DFT results

Task: estimate the r2SCAN+U+rVV10 result for NH4Co(HCO2)Cl2 (space group C2/c).
Answer: EFG V$_{zz}$ (N) -0.87 ×10²¹ V/m², (V$_{xx}$ − V$_{yy}$)/V$_{zz}$ at the N site 0.95, magnitude of the N quadrupole coupling constant 0.430 MHz, highest pure quadrupole resonance frequency of nitrogen 0.424 MHz, EFG V$_{zz}$ (Co) 9.14 ×10²¹ V/m² and (V$_{xx}$ − V$_{yy}$)/V$_{zz}$ at the Co site 0.43

Task: estimate the r²SCAN result for orthorhombic La$_{3}$Cu$_{4}$Si$_{4}$ (space group Immm).
Answer: unscreened Drude plasma energy 2.65 eV, minimum Drude plasma frequency over polarization directions 2.15 eV, lowest plasmon frequency 14.25 eV, percentage of solar radiation absorbed by an opaque slab 50 %, luminous transmittance of a 10 nm thick film 23 % and width of the photon-energy range with hyperbolic dispersion 0.00 eV

Task: estimate the r2SCAN+rVV10 result for orthorhombic Li$_{3}$Sr$_{2}$YbBiSb$_{2}$ (space group Amm2).
Answer: average atomic basin volume of lithium from Bader analysis 4.3 Å³, average atomic basin volume of strontium from Bader analysis 21.0 Å³, average atomic basin volume of ytterbium from Bader analysis 20.1 Å³, average atomic basin volume of bismuth from Bader analysis 62.7 Å³ and average atomic basin volume of antimony from Bader analysis 52.9 Å³

Task: estimate the r²SCAN result for orthorhombic Hf$_{3}$NiCu$_{2}$ (space group Cmmm).
Answer: unscreened Drude plasma energy 4.29 eV, minimum Drude plasma frequency over polarization directions 4.16 eV, lowest plasmon frequency 15.13 eV, plasmonic figure of merit −ε′/ε″ at 633 nm 0.16, percentage of solar radiation absorbed by an opaque slab 42 % and luminous transmittance of a 10 nm thick film 33 %

Task: estimate the r2SCAN+U result for tetragonal Ba$_{2}$CoF$_{6}$ (space group I4/mmm).
Answer: AFM–PM transition temperature T$_{N}$ 57 K, mean-field ordering temperature 139 K, Weiss temperature θ$_{W}$ -142 K, bandwidth of spin-wave excitations 24 meV and spin-wave velocity v$_{sw}$ (maximum) 11 km s⁻¹

Task: estimate the r²SCAN result for orthorhombic NbMn$_{2}$Co$_{3}$ (space group Cmmm).
Answer: average QTAIM charge of Nb 1.05 e, average QTAIM charge of Mn 0.45 e and average QTAIM charge of Co -0.65 e

Task: estimate the r²SCAN result for monoclinic BaBi$_{2}$B$_{4}$O$_{10}$ (space group P2$_{1}$/c).
Answer: computed electronic band gap 3.92 eV

Q: What does r²SCAN give for trigonal RuIrF$_{6}$ (space group P312)?
A: The incompressibility is 114 GPa.

Task: estimate the r²SCAN result for La2Au4ZnBi (space group P-3m1).
Answer: per-atom electron population of the occupied La(5d) states 2.3, E$_{F}$-referenced center of mass of the occupied La 5d partial DOS -2.70 eV, per-atom electron population of the occupied La(4f) states 0.2, E$_{F}$-referenced center of mass of the occupied La 4f partial DOS -2.42 eV, per-atom electron population of the occupied Au(5d) states 9.6 and E$_{F}$-referenced center of mass of the occupied Au 5d partial DOS -4.62 eV

Q: What does r²SCAN give for trigonal MgZn$_{2}$P$_{2}$ (space group P$\bar{3}$m1)?
A: The B/G ratio is 1.83, the longitudinal sound velocity is 5.75 km s⁻¹, the transverse elastic wave velocity v$_{t}$ is 3.23 km s⁻¹, the average acoustic velocity is 3.60 km s⁻¹, the Debye temp. is 414 K and the minimal lattice thermal conductivity (k$_{min}$) is 1.0 W m-1 K-1.

Task: estimate the r2SCAN+rVV10 result for monoclinic Am$_{2}$OI$_{3}$ (space group C2/m).
Answer: formation energy -2.02 eV/atom

Task: estimate the r²SCAN result for Ba2LaZn6 (space group P6/mmm).
Answer: unscreened Drude plasma energy 3.56 eV, minimum Drude plasma frequency over polarization directions 3.48 eV, lowest plasmon frequency 10.51 eV, plasmonic figure of merit −ε′/ε″ at 633 nm 1.0, percentage of solar radiation absorbed by an opaque slab 34 % and luminous transmittance of a 10 nm thick film 48 %

Task: estimate the r2SCAN shifted to the HSE06 gap+SOC result for monoclinic BiMgF$_{5}$ (space group P2$_{1}$/c).
Answer: RI (long-wavelength limit) 1.61, optical dielectric constant 2.60, RI at 589 nm 1.64, long-wavelength Δn 0.038, 589 nm birefringence 0.040 and Abbe number 42

Q: What does r2SCAN+SOC give for cubic (NH$_{4}$)$_{2}$PtI$_{6}$ (space group Fm$\bar{3}$m)?
A: The spin splitting ΔE$_{VB}$ is 0.00 meV, the valence-band linear Rashba/Dresselhaus spin-splitting coefficient is 0.00 eV Å, the SOC-induced conduction-band spin splitting is 0.00 meV and the conduction-band spin-splitting coefficient α is 0.00 eV Å.

Q: What does r2SCAN+U shifted to the HSE06 gap give for tetragonal AgNiRhF$_{6}$ (space group P4$_{2}$nm)?
A: The photon energy hν at the 1 per micron onset of direct absorption is 2.94 eV, the computed absorption onset energy minus bandgap is 0.02 eV, the photon energy hν at the 10 per micron onset of direct absorption is 2.98 eV, the coefficient of direct absorption for 589 nm light is 0.00 per μm and the theoretical maximum power conversion efficiency of a 0.5 μm thick solar cell from direct absorption is 5.3 %.

Q: What does r²SCAN give for orthorhombic YRuB$_{2}$ (space group Pnma)?
A: The first-neighbor distance r(B–B) is 1.75 Å, the shortest Ru–B bond length is 2.23 Å and the shortest Y–B bond length is 2.63 Å.